First-principles data

r2SCAN+SOC gives Ti2Sn [I4/mmm] (+1.2% shear strain between [001] and [100]) a DOS near EF (about ±0.2 eV) of 1.072 states/eV per atom, an average Fermi velocity of 1.873 10⁵ m/s, an E_strain of 0.787 meV per atom and a shear stress of 1.152 GPa.